{"formula": "Mg2Ge(110) on top of CdZnTe2(100) [zincblende (110)]", "xc": "r2SCAN+rVV10 with HSE06 band edges", "valence-band edge of Mg2Ge above that of CdZnTe2 [eV]": 0.914, "conduction-band edge of Mg2Ge above that of CdZnTe2 [eV]": -0.194}
{"formula": "I4/mcm SrS2(112) on Fm-3m Na2Se(110)", "xc": "r2SCAN+rVV10 with HSE06 band edges", "valence-band edge of SrS2 above that of Na2Se [eV]": 1.19, "conduction-band edge of SrS2 above that of Na2Se [eV]": 0.622}
{"formula": "ZrSe2(0001) on top of hexagonal Si3N4(0001)", "xc": "r2SCAN+rVV10 with HSE06 band edges", "valence-band edge of ZrSe2 above that of Si3N4 [eV]": 0.0802, "conduction-band edge of ZrSe2 above that of Si3N4 [eV]": -4.86}
{"formula": "BaMg2Bi2(0001) on top of Ge(111)", "xc": "r2SCAN+rVV10 with HSE06 band edges", "valence-band edge of BaMg2Bi2 above that of Ge [eV]": 0.269, "conduction-band edge of BaMg2Bi2 above that of Ge [eV]": 0.168}
{"formula": "CdZnTe2(100) [zincblende (110)] on top of cubic LaAlO3(110)", "xc": "r2SCAN+rVV10 with HSE06 band edges", "valence-band edge of CdZnTe2 above that of LaAlO3 [eV]": 2.66, "conduction-band edge of CdZnTe2 above that of LaAlO3 [eV]": -0.675}
{"formula": "Pm-3m Ca3SnO(100) on I4/mmm Sr4As2O(001)", "xc": "r2SCAN+rVV10 with HSE06 band edges", "valence-band edge of Ca3SnO above that of Sr4As2O [eV]": 2.36, "conduction-band edge of Ca3SnO above that of Sr4As2O [eV]": 0.853}
{"formula": "R-3m CsICl2(01-12) on C2/m BaBiO3(001), fit 2", "xc": "r2SCAN+rVV10 with HSE06 band edges", "valence-band edge of CsICl2 above that of BaBiO3 [eV]": -1.05, "conduction-band edge of CsICl2 above that of BaBiO3 [eV]": 1.57}
{"formula": "R-3m RbSmS2(10-14) on P3221 SiO2(10-10)", "xc": "r2SCAN+rVV10 with HSE06 band edges", "remark": "4f levels left out", "valence-band edge of RbSmS2 above that of SiO2 [eV]": 2.25}
{"formula": "KI(100) on top of Si(100)", "xc": "r2SCAN+rVV10 with HSE06 band edges", "valence-band edge of KI above that of Si [eV]": -1.63, "conduction-band edge of KI above that of Si [eV]": 1.96}
{"formula": "AlGaAs2(001) [zincblende (100)] on top of YN(100)", "xc": "r2SCAN+rVV10 with HSE06 band edges", "valence-band edge of AlGaAs2 above that of YN [eV]": 0.915, "conduction-band edge of AlGaAs2 above that of YN [eV]": 1.60}
{"formula": "Cc Cu2SiS3(010) on F-43m BeSe(110)", "xc": "r2SCAN+rVV10 with HSE06 band edges", "valence-band edge of Cu2SiS3 above that of BeSe [eV]": 0.804, "conduction-band edge of Cu2SiS3 above that of BeSe [eV]": -0.0253}
{"formula": "GdTaO4(010) on top of cubic ZnS(110)", "xc": "r2SCAN+rVV10 with HSE06 band edges", "remark": "4f levels left out", "valence-band edge of GdTaO4 above that of ZnS [eV]": -2.26, "conduction-band edge of GdTaO4 above that of ZnS [eV]": -0.0584}